{"formula": "Co2FeAl", "sg": "P4/mmm", "xc": "DFT-HSE06", "atomic volume [Å³ per atom]": 11.8}
{"formula": "CuAu-ordered Ga0.5Al0.5As", "xc": "DFT (LDA)", "ΔH_f [eV/atom]": -0.39}